Calculated properties

Within r²SCAN+rVV10, MoO2Cl2 adsorbed on a full inhibitor layer of acetic acid (bound by AcOH → C2H3O2* + ½ H2; 6.7 per nm²) on bare Cu(111) (1.48 nm² cell) is found to have a shortest distance from the molecule's O to an inhibitor's H of 2.44 Å, a height of the precursor's Mo above the undisturbed layer's top heavy atom of 3.1 Å and a net Bader charge of the adsorbed molecule of -0.33 e.

Within r²SCAN+rVV10, MoO2Cl2 adsorbed on a full inhibitor layer of aniline (bound by aniline + OH* → C6H6N* + H2O; 3.4 per nm²) on a-SiO2 with an OH site density of 4.1 sites/nm² (in-plane cell area 1.45 nm²) (remark: one patch of a glass that a learned potential made; the slab has a lower form) is found to have a shortest distance from the molecule's O to an inhibitor's H of 2.47 Å, a height of the precursor's Mo above the undisturbed layer's top heavy atom of -0.2 Å and a net Bader charge of the adsorbed molecule of -0.05 e.